Computed values

We ran PBEsol on HSE06 geometries on a tantalum dopant on a gallium site in ZB GaAs (charge +1, spin 1/2, about D2d symmetry, nucleus: As with 4 Ga at 2.45 to 2.46 Å, 4.73 Å from the atom with the most spin, mean of 4 alike) and found that its quadrupole coupling eQVzz/h of ⁷⁵As is -3.37 MHz and its net spin on the atom (in its Voronoi cell) is 0.005 electrons.